Calculated properties

C5H5ClIAs (space group P21/m, no. 11); r2SCAN+D3(BJ)-ATM; volume: 16.9 Å³/atom
Ba2SrInO (space group P4/mmm); LDA; bulk modulus: 44 GPa